Computed values

We ran r2SCAN on HfV4C3 in P63/mmc, hexagonal (P = 7.5 GPa) and found that its atomic volume is 10.8 Å³ per atom.

We ran PBEsol on Pb2HfTiO6 in R3m, rhombohedral and found that its harmonic mean of the directional hole effective masses is 0.592 m0 and its energy relative to the P4/mmm phase is -26.97 meV/atom.